Computed values

compound, case, theory, remark, ¹⁷O quadrupolar coupling constant C_Q [MHz]
InGaZnO4 in a low-density amorphous state at 4.75 g/cm³, "O atom (bonded to 3 In and 1 Zn at 2.02 to 2.16 Å), non-defective cell, melt-quench realization 6", LAK on r2SCAN geometries, "such values missed their lab check; a learned potential made the glass; the sign means little, as η is near 1", 1.63